DFT results

the HBr/β-Mo2N(001) adsorption system, bare surface (molecular adsorbate, areal density 0.69 nm⁻²) was studied in vdW-DF2 (remark: the same calculation in r2SCAN+rVV10 missed its lab check; the surface is metastable, as it has a lower form; at best metastable, as a reacted form is lower in r2SCAN+rVV10), where its adsorption energy, defined as E(adsorbate/surface) − E(surface) − E(free adsorbate) equals -0.36 eV. H2O2 adsorbed on the bare (111) facet of Ir (molecular adsorbate, areal density 0.98 nm⁻²) was studied in rev-vdW-DF2 (remark: the same calculation in r2SCAN+rVV10 missed its lab check; at best metastable, as a reacted form is lower in r2SCAN+rVV10), where its adsorption energy, defined as E(adsorbate/surface) − E(surface) − E(free adsorbate) equals -0.63 eV. Within RPA@PBEsol//r2SCAN+rVV10, acetic acid adsorbed on bare α-Al2O3(0001) (coverage 0.73 per nm², intact) (remark: at best metastable, as a reacted form is lower in r2SCAN+rVV10) is found to have an adsorption energy, defined as E(adsorbate/surface) − E(surface) − E(free adsorbate) of -1.48 eV. SiF4/a-SiO2 with 4.1 surface OH groups per nm² (molecular adsorbate, areal density 0.69 nm⁻²) was studied in HSE06-D3//r2SCAN+rVV10 (remark: the same calculation in r2SCAN+rVV10 missed its lab check; one small patch, and a learned potential made the glass; the surface is metastable, as it has a lower form), where its adsorption energy, defined as E(adsorbate/surface) − E(surface) − E(free adsorbate) equals -0.49 eV. Within r2SCAN+rVV10, HfCp(NMe2)3 adsorbed on bare monoclinic ZrO2(-111) (molecular adsorbate, areal density 0.75 nm⁻²) (remark: not checked against measurements) is found to have an adsorption energy, defined as E(adsorbate/surface) − E(surface) − E(free adsorbate) of -2.69 eV. Within ωB97M-V//r2SCAN+rVV10, adsorbed HF on Si(111):F with every surface Si site bearing one F (molecular adsorbate, areal density 0.87 nm⁻²) (remark: not checked against measurements; an idealized termination) is found to have an adsorption energy, defined as E(adsorbate/surface) − E(surface) − E(free adsorbate) of -0.14 eV. CO2 adsorbed on Ru(0001)-(2×2)-O with 0.25 ML O in hcp hollows (molecular adsorbate, areal density 0.99 nm⁻²) was studied in rev-vdW-DF2 (remark: not checked against measurements), where its adsorption energy, defined as E(adsorbate/surface) − E(surface) − E(free adsorbate) equals -0.31 eV. Ru(EtCp)2 adsorbed on 4H-SiC(0001), with one OH on each top Si atom (molecular adsorbate, areal density 1.02 nm⁻²) was studied in rev-vdW-DF2//r2SCAN+rVV10 (remark: not checked against measurements; an idealized termination), where its adsorption energy, defined as E(adsorbate/surface) − E(surface) − E(free adsorbate) equals -0.66 eV. Within ωB97M-V//r2SCAN+rVV10, acetone adsorbed on amorphous HfO2 with 6.7 OH per nm² (molecular adsorbate, areal density 0.84 nm⁻²) (remark: not checked against measurements; one small patch, and a learned potential made the glass; a bond of the surface opens) is found to have an adsorption energy, defined as E(adsorbate/surface) − E(surface) − E(free adsorbate) of -1.08 eV. SiH3N(C(CH3)(NCH(CH3)2))(CH(CH3)2)/NiSi(111) (Ni/Si-terminated) was studied in RPBE//rev-vdW-DF2 (remark: the same calculation in rev-vdW-DF2 missed its lab check), where its energy of adsorption (negative = exothermic) equals 0.68 eV and its formation energy relative to CH4(g), NH3(g), SiH4(g) and H2(g) equals 8.99 eV. H2O adsorbed on bare hexagonal La2O3(0001) (coverage 0.83 per nm², intact) was studied in r2SCAN+rVV10, where its adsorption energy, defined as E(adsorbate/surface) − E(surface) − E(free adsorbate) equals -0.70 eV. AlCl on the Al-terminated (110) surface of Al3Ta was studied in r2SCAN+rVV10//rev-vdW-DF2 (remark: the same calculation in rev-vdW-DF2 missed its lab check; some starts fell apart, so it may be short-lived), where its energy of adsorption (negative = exothermic) equals -1.86 eV and its formation energy (reference species: Al(s), HCl(g), H2(g)) equals -1.09 eV. Within rev-vdW-DF2//r2SCAN+rVV10, trifluoroacetylacetone (enol) adsorbed on bare anatase TiO2(101) (molecular adsorbate, areal density 0.86 nm⁻²) (remark: not checked against measurements) is found to have an adsorption energy, defined as E(adsorbate/surface) − E(surface) − E(free adsorbate) of -1.01 eV. SiH3 on the bare CoSi2(111) surface, terminated by a complete Si-Co-Si trilayer (molecular adsorbate, areal density 0.91 nm⁻²) was studied in r2SCAN+rVV10 (remark: not checked against measurements), where its adsorption energy, defined as E(adsorbate/surface) − E(surface) − E(free adsorbate) equals -2.80 eV. iPrOH adsorbed on bare rutile SnO2(110) (coverage 0.78 per nm², intact) was studied in HSE06-D3//r2SCAN+rVV10 (remark: depends on the slab's thickness), where its adsorption energy, defined as E(adsorbate/surface) − E(surface) − E(free adsorbate) equals -2.06 eV. Within RPBE//rev-vdW-DF2, BH2Br adsorbed on the Mo(110) surface (remark: the same calculation in rev-vdW-DF2 missed its lab check; some starts fell apart, so it may be short-lived) is found to have an energy of adsorption (negative = exothermic) of -2.16 eV and an E_f [BH3(g)/HBr(g)/H2(g) reference] of -2.95 eV. N adatom on clean RuAl(110) (coverage of 1.00 nm⁻²) was studied in vdW-DF2 (remark: the same calculation in r2SCAN+rVV10 missed its lab check), where its adsorption energy, defined as E(adsorbate/surface) − E(surface) − E(free adsorbate) equals -5.60 eV and its adsorption energy per half N2 molecule consumed, free N2 as reference equals -0.48 eV. Within rev-vdW-DF2//r2SCAN+rVV10, Ta(NtBu)(NEt2)3 adsorbed on bare InP(110) (molecular adsorbate, areal density 0.51 nm⁻²) (remark: the same calculation in r2SCAN+rVV10 missed its lab check) is found to have an adsorption energy, defined as E(adsorbate/surface) − E(surface) − E(free adsorbate) of -1.23 eV. HCl adsorbed on β-Si3N4(0001) with 6.0 Cl and 6.0 NH per nm² (coverage 0.67 per nm², intact) was studied in RPA@PBEsol//r2SCAN+rVV10 (remark: not checked against measurements), where its adsorption energy, defined as E(adsorbate/surface) − E(surface) − E(free adsorbate) equals -0.11 eV. Within ωB97M-V//r2SCAN+rVV10, Si(OEt)4 adsorbed on Si0.5Ge0.5(100)-(2×1), with one H on each dimer atom (molecular adsorbate, areal density 0.82 nm⁻²) (remark: not checked against measurements; one random arrangement of the alloy) is found to have an adsorption energy, defined as E(adsorbate/surface) − E(surface) − E(free adsorbate) of -0.72 eV. cyclo[CH(SiH3)CHCHCHCH] on the Si termination of PtSi(011) (axis setting b < a < c) was studied in rev-vdW-DF2 (remark: this method missed its lab check), where its energy of adsorption (negative = exothermic) equals -2.02 eV and its E_f [SiH4(g)/CH4(g)/H2(g) reference] equals 3.97 eV. Within HSE06-D3//r2SCAN+rVV10, TaCl5 adsorbed on bare Ge(100), with buckled dimers (p(2×2)) (coverage 0.78 per nm², intact) (remark: the same calculation in r2SCAN+rVV10 missed its lab check) is found to have an adsorption energy, defined as E(adsorbate/surface) − E(surface) − E(free adsorbate) of -2.03 eV. Within r2SCAN+rVV10//rev-vdW-DF2, SiF3N(CH3)2 adsorbed on Co/Si-terminated CoSi(100) (remark: the same calculation in rev-vdW-DF2 missed its lab check; the slab's lower magnetic state isn't used) is found to have an energy of adsorption (negative = exothermic) of -1.10 eV and a formation energy relative to CH4(g), NH3(g), SiH4(g), HF(g) and H2(g) of -3.75 eV. AlF3 adsorbed on the bare (111) facet of Cu (molecular adsorbate, areal density 1.14 nm⁻²) was studied in r2SCAN+rVV10 (remark: this method missed its lab check; counts from the monomer, though the vapour can be largely dimers), where its adsorption energy, defined as E(adsorbate/surface) − E(surface) − E(free adsorbate) equals -1.21 eV.